{"formula": "calcium metaborate", "sg": "I-4", "xc": "HSE", "calculated bandgap [eV]": 8.68}